Compound  Space group  System  expt.  Method  Remark  Result
Rb$_{2}$IrF$_{6}$  Fm$\bar{3}$m, No. 225  -  -  MVS  -  largest local spin magnetic moment μ$_{spin}$ 0.702 μB
SiO$_{2}$  R$\bar{3}$, No. 148  gallium substitutional on silicon, 8.33% Ga substitution  undoped SiO2 (phase not stated): band gap = 9.0 eV (300 K)  r2SCAN0  -  theoretical largest gap near E$_{F}$ 5.374 eV; theoretical HOMO-LUMO energy gap ΔE$_{HL}$ 2.876 eV; total spin magnetic moment of the cell 1 μB; largest local spin magnetic moment μ$_{spin}$ 0.529 μB
antifluorite Li$_{2}$S  Fm$\bar{3}$m, No. 225  neutral sulfur vacancy, 48-atom supercell  -  DFT-r2SCAN  -  theoretical largest gap near E$_{F}$ 2.134 eV; theoretical HOMO-LUMO energy gap ΔE$_{HL}$ 1.637 eV
Hf$_{4}$TiCN$_{4}$  I4/m, No. 87  neutral carbon self-interstitial, supercell size: 30 atoms, reference: pure elements  -  TM  doubtful: it includes the strain energy of another functional's geometry  formation energy E$_{f}$ 3.80 eV
15R-SiC  R3m  Bi substituting for Si (site 3 of 5), 1 in 20  -  PET-OMAD-S+D3(BJ) (machine-learned potential)  -  substitution energy E$_{sub}$ 5.39 eV
MgAg$_{6}$Bi  P$\bar{6}$m2, No. 187  -  -  DFT-PBEsol  -  DOS within ~0.4 eV of E$_{F}$ 0.315 states/eV per atom
In$_{3}$Ga$_{2}$Te$_{5}$(110)  I4/mmm, No. 139  film thickness 12.1 Å  -  DFT-r2SCAN  doubtful: the k-mesh, or the interpolation on it, may be too coarse  DOS within ~0.2 eV of E$_{F}$ 0.370 states/eV per atom
BaWN$_{3}$(010)  C2/m, No. 12  film thickness 3.9 Å  -  TASK  -  conduction band minimum below the vacuum level 0.91 eV
VW$_{8}$(100)  I4/mmm, No. 139  film thickness 18.8 Å  -  DFT-HSE06  -  theoretical bandgap 0.00 eV
Mn2Fe  C2/m  (110) surface, 11.7 Å film  -  SOGGA  doubtful  vacuum work function 4.09 eV
Hf$_{8}$Ga$_{2}$C$_{3}$N$_{3}$  P$\bar{3}$m1, No. 164  -  -  BLYP  -  DOS within ~0.4 eV of E$_{F}$ 0.243 states/eV per atom
RuCoNi$_{2}$(10$\bar{1}$0)  R$\bar{3}$m, No. 166  film thickness 5.9 Å  -  DFT-HSE06  -  theoretical bandgap 0.00 eV